| compound | space group | system | theory | remark | result | experiment |
|---|---|---|---|---|---|---|
| ordered Mg₀.₅Zn₀.₅O | Pmc2₁ | - | DFT-LDA | - | ΔEf -2.38 eV per atom | - |
| Zn2SSe | P3m1 | -0.5% uniaxial strain along [0001] | DFT (PBEsol) | - | cell parameter a 3.890 Å; length of lattice vector c 19.00 Å; volumetric mass density 4.838 g/cc; average nearest-neighbor distance 2.360 Å; shortest S nearest-neighbour distance 2.312 Å; maximum distance from S to its first-shell neighbors 2.357 Å | - |
| ordered Sr₀.₅Ca₀.₅RuO₃ | I4̄2m | -3% axial strain in the [110] direction | PET-OMat-S (machine-learned potential) | - | atomic volume 11.9 Å³/atom | - |
| C₆Ta₅V | Pmmm | - | rev-vdW-DF2 | doubtful: it includes the strain energy of another functional's geometry | ΔEf -0.65 eV per atom | - |
| Ge₄Ni₃Pd | Pm | -0.8% axial strain in the [100] direction | DFT (PBE) | - | cell parameter a 5.462 Å; unit cell dimension b 3.530 Å; length of lattice vector c 5.993 Å; volumetric mass density 8.233 g/cc; average nearest-neighbor distance 2.394 Å; shortest Ni nearest-neighbour distance 2.330 Å | - |
| Hg2BrI | I4mm | +3% biaxial strain in the (110) plane | DFT-LDA | - | effective mass of electrons 0.30 m0 | - |
| CN₃Nb₄ | P6̄m2 | - | DFT (PBE) | - | near-Fermi-level density of states (DOS, window half-width ≈ 0.4 eV) 0.348 states/eV per atom | - |
| CGeSn₂ | P4̄m2 | - | DFT (r2SCAN) | - | elastic stiffness constant C33 130.2 GPa; elastic stiffness constant C44 58.90 GPa; isotropic Poisson ratio (VRH) 0.256; empirically estimated Vickers hardness 7.045 GPa; longitudinal wave speed cL in a polycrystal 4.827 km s⁻¹; polycrystalline transverse sound velocity 2.763 km s⁻¹ | - |
| InGaN2 | P3m1 | - | DFT-LDA | doubtful: it includes the strain energy of another functional's geometry | ΔEf -0.38 eV per atom | - |
| CaZrO3 | P4mm | - | DFT (PBE) | doubtful | mh* (harmonic average over directions) 1.637 m0 | - |
| MnSb₂Se₄ | C2/m | spin-polarized, FM | rVV10 | - | maximum local spin moment 4.196 Bohr magnetons | - |
| SiO2 | P6222 | -2.4% biaxial strain in the (0001) plane | DFT-LDA | - | effective mass of electrons 0.73 m0 | SiO2 (amorphous): electron mass 0.5 m_e (film, tunnelling effective mass, thermally grown thin oxide, Fowler-Nordheim tunnelling) |
| FeHO₂ | P1̄ | - | LDA (VWN) | - | maximum local spin moment 3.510 Bohr magnetons | FeHO2 (α (goethite), Pnma): ordered moment 4 μB (for Fe) |
| Al₃N₄Y | Pm | - | PET-MAD-S 1.6 (machine-learned potential) | - | ΔEf -1.52 eV per atom | - |
| Fe4Co3Ni | Im-3m | -2% uniaxial strain along [111] | PET-OMat-S (machine-learned potential) | - | E_strain 4.362 meV/atom; uniaxial normal stress (compression negative) -6.263 GPa | - |
| Co₄Gd₁₃Mg₇ | R3m | - | PBE+U | - | ΔEf -0.11 eV per atom | - |
| F₇HfV | P2₁ | - | DFT (r2SCAN) | - | magnetic moment 0.22 μB per atom | - |
| Fe₂Si₂V | Pbcm | - | DFT (PBE) | - | atomic volume 11.9 Å³/atom | - |
| μ-Fe₆Ta₇ | - | opposite spins on successive (0001) layers | DFT (PBE) | - | atomic volume 14.7 Å³/atom | - |
| Mo4S3Te5 | Pm | - | PBE+D3(BJ) | - | atomic volume 21.6 Å³/atom | - |
| ordered ReSe₁.₅Te₀.₅ | P3m1 | keeping the W₂Se₃Te lattice | PW91 | - | magnetic moment 0.00 μB per atom | - |
| ordered GaTe₀.₂₅Se₀.₅S₀.₂₅ | P3m1 | ε_biax = -2.4% in the (0001) plane | PBE+D3(BJ) | - | out-of-plane strain normal to (0001) 1.471 % | - |
| K₂Mn₃O₅Rb₂ | P1̄ | - | PBE+U | - | maximum local spin moment 4.520 Bohr magnetons | - |
| W2Mo2GeSi7 | P4mm | - | DFT (r2SCAN) | - | cell parameter a 3.223 Å; length of lattice vector c 15.72 Å; volumetric mass density 8.426 g/cc; average nearest-neighbor distance 2.590 Å; shortest Ge nearest-neighbour distance 2.640 Å; maximum distance from Ge to its first-shell neighbors 2.680 Å | - |